Simulation summary

Al1 Ga5 N3 P3 (P3m1), C atom occupying a N lattice site (next to 4 Ga), substitution level 1/12 by DFT-r2SCAN -> lattice constant a 3.486 Å, lattice constant c 17.47 Å, mean distance from the doped site to its 4 nearest neighbours 2.022 Å, change in volume per atom -0.296 %
O4 Ti1 W1 (Imm2), (100) surface plane, film 4.0 angstroms in thickness by DFT-r2SCAN -> electron affinity 3.90 eV
rock-salt ZnO (Fm-3m), (001) surface, 8.5 Å film by SevenNet-0 (machine-learned potential) -> surface energy 0.56 J/m2
hexagonal gallium telluride (P6_3/mmc) by PBE+D3(BJ) -> lattice constant a 4.075 Å, lattice constant c 16.64 Å, density 5.476 g/cm³, mean distance to the nearest neighbour 2.560 Å, mean spacing of the layers 8.320 Å; vs expt.: a = 4.06, c = 16.96 Å (GaS type); GaTe (monoclinic, C2/m): density 5.44 g/cm³
Cd1 Co1 Ir1 Si1 (P4mm), (110) surface plane, film 4.0 angstroms in thickness by PET-OMat-S (machine-learned potential) -> surface energy 1.45 J/m2
Ag2 Cu3 Ni1 (C2/m), (100) surface plane, film 4.0 angstroms in thickness by DFT-r2SCAN (remark: doubtful: it includes the strain energy of another functional's geometry) -> surface energy 1.35 J/m2
Ni1 Pd1 (P-3m1), (10-10) surface plane, film 7.0 angstroms in thickness by MEAM (force field) -> surface energy 1.28 J/m2
titanium dioxide (Pnma), Nb atom occupying a Ti lattice site, substitution level 1/8 by WC (remark: doubtful) -> net spin moment of the cell 0.101 μB, largest spin moment on one atom 0.019 μB
Bi1 Hf1 Zn1 (P4/mmm), (110) surface plane, film 6.8 angstroms in thickness by DFT-PBEsol -> calculated band gap 0.00 eV
FeB-type titanium monosilicide, (100) surface plane, film 6.5 angstroms in thickness by rVV10 -> work function 3.23 eV
YSi2 (P6/mmm), (11-20) surface, 4.1 Å film by WC (remark: doubtful: it includes the strain energy of another functional's geometry) -> surface energy 1.10 J/m2
ordered Ga0.5Al0.5P (R3m), (11-20) surface plane, film 11.7 angstroms in thickness by DFT-PBE -> ionization energy 5.54 eV
B20 nickel monosilicide (P2_13), (001) surface plane, film 11.2 angstroms in thickness by DFT-PBEsol -> surface energy 1.07 J/m2
Al1 Ga1 In1 N6 Sc3 (Cm) by PET-OMat-S (machine-learned potential) -> elastic Debye temperature 497.6 K
Tl2ZnI3Cl (P21) by SCAN (remark: doubtful: it includes the strain energy of another functional's geometry) -> energy of formation -0.92 eV/atom
ordered Sc0.5In0.25Ga0.25N (P2_1/m) by PET-MAD-S 1.6 (machine-learned potential) -> energy of formation -1.11 eV/atom
Sn3SiGe4 (P-43m), neutral Si-on-Sn antisite, 32-atom cell by rev-vdW-DF2 -> density of states within about 0.4 eV of the Fermi level 0.069 states/eV per atom
As6 Ga5 In1 (P31m) by SevenNet-l3i5 (machine-learned potential) -> volume 24.7 Å³/atom
ordered NaTa0.5Nb0.5O3 (R-3), neutral Nb-site vacancy, 40-atom supercell, elemental reference states by DFT-PBE -> defect formation energy 17.32 eV
ordered In0.5Al1.5O3 (Cm), neutral In-on-Al antisite defect (site 2 of 3), 30-atom supercell, elemental reference states by DFT-PBE (remark: doubtful: it includes the strain energy of another functional's geometry) -> defect formation energy 4.00 eV
NaLiNb2O6 (R3), neutral Nb interstitial, 40-atom cell by vdW-DF-cx -> net spin moment of the cell 1 μB, largest spin moment on one atom 0.450 μB
Mg3Sn (Cmmm) by DFT-PBE -> density of states within about 0.4 eV of the Fermi level 0.409 states/eV per atom, shear modulus (Hill average) 20.13 GPa, Young's modulus (Hill average) 52.00 GPa, highest zone-centre vibration of the computed cell 241.9 cm⁻¹
ordered In0.75Ga0.25Te0.5Se0.5 (Cm), two-dimensional (2D) nanosheet, layer count 2 by DFT (LDA) (remark: doubtful) -> electron affinity 4.62 eV
B2 CoAl (Pm-3m), (110) surface, 7.9 Å film by EAM (force field) -> surface energy 2.84 J/m2